Simulation summary

r2SCAN run on CaZnAs (C2/m) finished: shear modulus = 28.9 GPa, Young's modulus = 73.9 GPa, Poisson ratio = 0.28, density = 4.41 g/cm³, hydrostatic bulk modulus = 55.3 GPa, universal anisotropy index = 1.1
r2SCAN run on Zr9Mo4Ru (P6_3/mmc) finished: computed band gap = 0.00 eV
r2SCAN run on RhAuGe2 (R-3m) finished: colour CIELAB (L*) = 74, colour CIELAB (a*) = 2, colour CIELAB (b*) = -2, colour CIELAB (C*) = 2
r2SCAN run on Pb2CdOsO6 (P2_1/c) finished: volume = 13.7 Å³ per atom
r2SCAN run on Zr4AsN2S (P-6m2) finished: electrons per atom (filled shells, N 2p) = 4.1, band centre from the Fermi level (filled shells, N 2p) = -5.44 eV, electrons per atom (filled shells, S 3p) = 4.6, band centre from the Fermi level (filled shells, S 3p) = -5.62 eV
r2SCAN run on MnSc2ZrS6 (R3) finished: electron mass (in the ab plane) = 1.6 m_e, electron mass (along c) = 4.1 m_e
r2SCAN run on CrFe2PtN (P4/mmm) finished: nearest neighbours (Fe–N) = 1.94 Å, nearest neighbours (Cr–N) = 1.97 Å, nearest neighbours (Cr–Pt) = 2.74 Å
r2SCAN run on EuCuP (P63/mmc) finished: interband ε2 (3 eV) = 11, interband ε2 (5 eV) = 8.4
r2SCAN run on Ni3In2Te2 (R-3m) finished: electrons per atom (filled shells, Ni 3d) = 8.9, band centre from the Fermi level (filled shells, Ni 3d) = -1.82 eV, electrons per atom (filled shells, In 5s) = 1.5, band centre from the Fermi level (filled shells, In 5s) = -5.32 eV, electrons per atom (filled shells, In 5p) = 2.0, electrons per atom (filled shells, Te 5s) = 1.8
r2SCAN run on BaMg2Al (Cmcm) finished: plasma frequency = 3.17 eV, rms Fermi velocity = 4.51 ×10⁵ m/s, resistivity times mean free path = 23.5 ×10⁻¹⁶ Ω m², lowest plasma frequency = 2.86 eV, highest plasma frequency = 3.64 eV, resistivity times mean free path along best axis = 19.1 ×10⁻¹⁶ Ω m²
r²SCAN+U run on AlCrO3 (R-3) finished: mean Bader basin volume (Cr) = 7.6 Å³, mean Bader basin volume (Al) = 3.2 Å³, mean Bader basin volume (O) = 11.6 Å³
r2SCAN run on TiTaIr2 (P4/mmm) finished: states at Fermi level with spin-orbit coupling = 0.49 per eV per atom, cohesive energy with spin-orbit coupling = 7.04 eV/atom
r2SCAN run on Tl2Cr2VSe6 (C2/m) finished: sizes of spin moments (with spin-orbit coupling, Cr) = 2.91 μB, sizes of spin moments (with spin-orbit coupling, V) = 1.70 μB, net spin moment (with spin-orbit coupling) = 7.21 μB per formula unit
r2SCAN run on Ca3Zn2Al9 (Immm) finished: elastic constant (C44) = 48.0 GPa, elastic constant (C55) = 40.1 GPa, elastic constant (C66) = 45.1 GPa
r²SCAN+rVV10 run on Rb2NaIn3Br6 (C2/m) finished: formation energy = -1.28 eV per atom
r2SCAN run on Y4RuBi (C2/c) finished: bulk modulus = 48 GPa
r2SCAN run on Sc5Ni4Al (P4/mmm) finished: shear modulus = 47.6 GPa, Young's modulus = 124 GPa, Poisson ratio = 0.31, density = 4.94 g/cm³, hydrostatic bulk modulus = 107 GPa, universal anisotropy index = 0.29
r2SCAN run on Li2TaNbS4 (P-6m2) finished: mean Bader basin volume (Li) = 3.4 Å³, mean Bader basin volume (Ta) = 13.6 Å³, mean Bader basin volume (Nb) = 13.5 Å³, mean Bader basin volume (S) = 23.1 Å³
r2SCAN run on NbPd2Au2 (C2/m) finished: resistivity times mean free path along worst axis = 24.9 ×10⁻¹⁶ Ω m²
r²SCAN+rVV10 run on C28H28MnN6O12 (P-1) finished: mean Bader charge (N) = -1.37 e, mean Bader charge (H) = 0.32 e, mean Bader charge (Mn) = 1.56 e, mean Bader charge (C) = 0.46 e, mean Bader charge (O) = -1.27 e
HSE06 run on Li4CrW2SbO12 (P1) finished: sizes of the largest moments within atomic spheres (Cr) = 2.41 μB
r2SCAN run on Ta5MoMn4 (P4/mmm) finished: unscreened plasma energy of free electrons = 4.49 eV, least unscreened plasma energy over polarisations = 3.54 eV, lowest plasmon = 22.72 eV, sunlight absorbed by an opaque piece = 42 %, daylight through a 10 nm film = 11 %, width of hyperbolic range = 0.00 eV
HSE06 run on Na2Pb(SeO4)2 (R-3m) finished: computed band gap = 5.01 eV
r2SCAN run on Y3Ni3Ga8 (C2/m) finished: permittivity at 633 nm (ε1) = -2.0, permittivity at 633 nm (ε2) = 23